Computed values

compound  space group  case  method  defect formation energy with E_F halfway between the VBM and CBM [eV]
SrCa8As6  #148  As self-interstitial, at the allowed chemical potentials that minimize its formation energy  r²SCAN+rVV10 with HSE06 band edges  2.25